Calculated properties

In8CuAu(010) [C222, orthorhombic], 12.2 Å thick layer by AM05 (remark: doubtful) => D(E) averaged from about 0.2 eV below to about 0.2 eV above EF 0.511 states/eV per atom
ordered Ga0.2Al0.8Sb(11-20) [R3m, rhombohedral], 6.5 Å thick layer by DFT (PBEsol) => computed electronic band gap 0.00 eV; vs experimental value: Ga0.2Al0.8Sb (alloy, F-43m): band gap 1.49 eV (300 K, cast ingot, p-type 8.6e17 to 2.8e18 cm-3, optical)
YCaAsS(110) [P4/mmm, tetragonal], 5.7 Å thick layer by DFT (PBEsol) => E_vac − E_VBM 4.16 eV
Ni2MnScP2(010) [Pmc21, orthorhombic], 13.7 Å thick layer by DFT (PBEsol) => D(E) averaged from about 0.2 eV below to about 0.2 eV above EF 0.691 states/eV per atom, spin polarization ratio near the Fermi energy -11.83 %, largest local magnetic moment (spin contribution) 2.880 Bohr magnetons
SiGe5(100) [I-4m2, tetragonal], 6.0-Å-thick slab passivated with hydrogen by DFT (PBE) => E_vac − E_VBM 4.56 eV
NiPtCo(001) [P2/m, monoclinic], 6.4 Å thick layer by vdW-DF-cx => work function Φ 4.97 eV
tin antimonide (SnSb), slab model of the (001) surface, ~9 Å thick, outermost Sn replaced by Y by DFT (PBEsol) => mean nearest-neighbour distance 3.039 Å, thickness d from the bottommost to the topmost atom 6.559 Å, distance from a substituent to the closest unsubstituted atom of the slab 3.027 Å
Mg3SSeTe(100) [Imm2, orthorhombic], 8.5 Å thick layer by hybrid DFT (HSE06) => computed electronic band gap 3.05 eV
TaAsP [C2/m, monoclinic] by DFT (r2SCAN) => lattice parameter a 9.161 Å, unit-cell parameter b 3.376 Å, unit cell dimension c 7.618 Å
CoNi3Si8 [Pmmm], Sb substituting for Si (next to 1 Co and 3 Ni), 1 in 16 by DFT (PBE) => substitutional energy 1.93 eV
Z-phase CrNbN, substitutional Ti on the Cr site, 1 out of 8 by DFT (PBEsol) (remark: doubtful: it includes the strain energy of another functional's geometry) => substitutional energy -0.63 eV
TaSiC2(11-20) [P63mc, hexagonal], 6.4 Å thick layer by DFT (PBEsol) => D(E) averaged from about 0.2 eV below to about 0.2 eV above EF 0.265 states/eV per atom